formula; space group; functional; bulk modulus [GPa]; experiment
intermetallic ScNi3Cu2; Cmmm; r²SCAN; 161; -
C16 Zr2Ni; I4/mcm; r²SCAN; 123; bulk modulus 119 GPa (CuAl2 (C16) type, extrapolated to 0 K)
barium yttrium oxide (BaYO2); P63/mmc; r²SCAN+rVV10; 94; -
magnesium pyrovanadate; C2/m; r²SCAN+U; 115; -
BiRhSe; P213; r²SCAN+rVV10; 117; -
sodium tantalum nitride (NaTaN2); R3; r²SCAN; 49; -
FePtB; Cmcm; r²SCAN; 218; -
ordered In0.25Ga0.5Al0.25Sb0.125As0.875; Pm; r²SCAN+rVV10; 68; -
RuPdAlSi; P4/mmm; r²SCAN; 167; -
Y10O9(O2)6; P1; r²SCAN+rVV10; 157; -
GaTaW8Se3S15; P-3m1; r²SCAN+rVV10; 42; -
Ca2CrTc2O12; C2/c; r²SCAN; 45; -